alpha-CsPbI3 (space group Pm-3m) by PBE -> total magnetic moment per atom 0.0 μ_B/atom
Ca3B2O4F4 (space group C2) by HSE06 -> calculated min. direct gap 7.52 eV
LiBePO4 (space group I-4) by HSE06 -> V/N 10 Å³ per atom
Cs2EuF6 (cesium europium fluoride) (space group I4/mmm) by r2SCAN -> elastic shear modulus 4 GPa, Young's modulus 12 GPa
PbO (lead oxide) (space group I4/mmm) by rev-vdW-DF2 -> E_f -1.1 eV atom⁻¹; vs measured: PbO (β (yellow)): formation enthalpy -51.94 kcal/mol (298 K)
Mn3Zn3SiAs2 (space group Amm2) by r2SCAN -> theoretical density 6.16 g/cm^3, energy above the lowest-energy combination of other phases 225 meV/atom, cohesive energy of the solid 2.79 eV atom⁻¹, electronic DOS g(E_F) 0.30 per eV per atom
pyrochlore-type PbTiO3 by PBE -> B_0 138 GPa; vs measured: PbTiO3 (tetragonal perovskite, P4mm): bulk modulus 88 GPa (single crystal, Brillouin light scattering)
Rb2ScInBr6 (rubidium scandium indium bromide) (space group Fm-3m) by r²SCAN+rVV10 -> E_f -1.7 eV atom⁻¹
KReN2 (potassium rhenium nitride) (space group R-3m) by HSE06 -> calculated min. direct gap 2.44 eV
LaZn4Sb12 (lanthanum zinc antimonide) (space group Im-3) by a learned potential, on a structure that the potential relaxed and DFT didn't -> V_MLIP (MLIP-relaxed geometry, not DFT-relaxed) 26.32 Å³ per atom, MLIP formation energy (MLIP-relaxed structure, no DFT relaxation) -0.037 eV atom⁻¹, energy relative to competing phases from a machine-learning potential, on a geometry optimized with the potential but not with DFT 199 meV/atom
PbCrO4 (lead chromium oxide) (space group I41/amd) by PBE -> total magnetic moment per atom 0.0 μ_B/atom
NaAuTe2 (space group P4/mbm) by HSEsol -> calculated min. direct gap 1.13 eV, theoretical density 6.68 g/cm^3, energy above the lowest-energy combination of other phases 43 meV/atom